First-principles data

Within r²SCAN, Lu2MgNi9 (R3m) is found to have a K0 of 156 GPa.
Within HSE06, Ba4Nb2O9 (P321) is found to have a calculated energy gap of 5.2 eV.